| Formula | Space group | System | Method | Remark | Result |
|---|---|---|---|---|---|
| NaCl-type yttrium monoselenide(001) | - | 8.5 Å thin film | DFT (r2SCAN) | - | density of states within about 0.2 eV of the Fermi level 0.379 states/eV per atom |
| BaLaMn2S5 | P4/mmm | - | DFT (r2SCAN) | not the ground state | density of states within about 0.4 eV of the Fermi level 0.154 states/eV per atom; spin polarisation near the Fermi level 97.47 %; largest spin moment on one atom 4.074 μB |
| ordered Hf0.5Ti0.5Ni(010) | P21/m | 7.9 Å thin film | DFT (r2SCAN) | - | mean distance to the nearest neighbour 2.435 Å; distance between the film's outermost nuclei 5.898 Å; shortest distance between two atoms 2.372 Å |
| Mg3Rh2Cu(110) | P4/mmm | 8.9 Å thin film | DFT (r2SCAN) | - | density of states within about 0.2 eV of the Fermi level 0.475 states/eV per atom |
| Lu3Pd4 | R-3 | neutral palladium vacancy (site 3 of 3), in the lutetium-rich limit, using a cell of 28 atoms | DFT (r2SCAN) | - | formation energy 0.15 eV |
| Zr4RuRh(101) | P4/mmm | 6.2 Å thin film | optB88-vdW | - | density of states within about 0.2 eV of the Fermi level 0.900 states/eV per atom |
| rutile tin(IV) oxide | P42/mnm | arsenic dopant on an oxygen site, on 1 of 16 sublattice sites | DFT (LDA) | - | largest spin moment on one atom 0.333 μB |
| Sr5Cu3 | Fmmm | palladium dopant on a copper site (8-fold site), on 1 of 12 sublattice sites | DFT (r2SCAN) | - | substitution energy -1.38 eV |
| InGa3P3Sb | Pm | cadmium dopant on an indium site, on 1 of 4 sublattice sites | hybrid DFT (HSE06) | doubtful | substitution energy 0.93 eV |
| Zr3SeS | Cmcm | - | hybrid DFT (HSE06) | - | theoretical band gap 0.00 eV |
| TiTaNiAu(110) | P4mm | 6.7 Å thin film | hybrid DFT (HSE06) | - | density of states within about 0.2 eV of the Fermi level 0.509 states/eV per atom |
| Zr3AlSe | Cmcm | - | BLYP | - | density of states within about 0.4 eV of the Fermi level 0.630 states/eV per atom |